Computed values

an antiparallel bilayer of MoGe2N4 in AbBcBbA AcCbCcA stacking, sites lettered from the bottom, anions in capitals / optB86b-vdW (remark: not checked against measurements) / energy relative to the AbBcBbA BaAcAaB stacking 86.32 meV per unit cell / spacing of the atomic planes bounding the van der Waals gap 3.408 Å
bilayer of MoSiGeN4 (N-Ge-N-Mo-N-Si-N from the bottom) on WSi2N4 in AbBcBbA CbBaBbC stacking, stacking sequence read from the bottom up, capital letters denote anions, lattice-matched by strain / r2SCAN+rVV10 (remark: not checked against measurements) / energy relative to the AbBcBbA BaAcAaB stacking 39.15 meV per unit cell / spacing of the atomic planes bounding the van der Waals gap 3.036 Å / out-of-plane potential difference (top minus bottom, in vacuum) 555.2 mV / interlayer shear mode frequency in the rigid-layer approximation 9.8 cm^-1 / rigid-layer LBM frequency 27.9 cm^-1 / net number of electrons transferred per unit area from the lower layer to the upper layer 0.62 ×10¹² cm⁻²